Calculated properties

According to r2SCAN+rVV10, HfZrSe2S2 (space group P3m1) has a shear elastic modulus of 25 GPa and a Young's modulus (Y) of 61 GPa. According to r²SCAN, rhombohedral ZrTa₂Al₂C₂ (space group No. 166) has a shear elastic modulus of 91 GPa and a Young's modulus (Y) of 231 GPa. At the r²SCAN level, Ta2AuN (space group P-3m1) shows a shear elastic modulus of 73 GPa and a Young's modulus (Y) of 199 GPa. According to r2SCAN+rVV10, trigonal thorium ditelluride (space group No. 164) has a shear elastic modulus of 12 GPa and a Young's modulus (Y) of 30 GPa. According to r²SCAN, tetragonal Ba₂HfRuSiO₃ (space group No. 129) has a shear elastic modulus of 57 GPa and a Young's modulus (Y) of 142 GPa. According to r2SCAN+U+rVV10, tetragonal copper germanate (space group No. 137) has a shear elastic modulus of 45 GPa and a Young's modulus (Y) of 117 GPa. According to r²SCAN, Y3SiTe2 (space group C2/m) has a shear elastic modulus of 41 GPa and a Young's modulus (Y) of 101 GPa. At the r²SCAN level, Sr3Ru4Sn13 (space group Pm-3n) shows a shear elastic modulus of 36 GPa and a Young's modulus (Y) of 93 GPa. According to r²SCAN, cubic La₂Pt₂O₇ (space group No. 227) has a shear elastic modulus of 78 GPa and a Young's modulus (Y) of 206 GPa. At the r²SCAN level, cubic NiZnP (space group No. 216) shows a shear elastic modulus of 26 GPa and a Young's modulus (Y) of 73 GPa. At the r²SCAN level, monoclinic Fe₂Pd₂PtAl (space group No. 10) shows a shear elastic modulus of 68 GPa and a Young's modulus (Y) of 182 GPa. At the r²SCAN level, Hg2Al2Hf9N6 (space group P-3m1) shows a shear elastic modulus of 102 GPa and a Young's modulus (Y) of 258 GPa.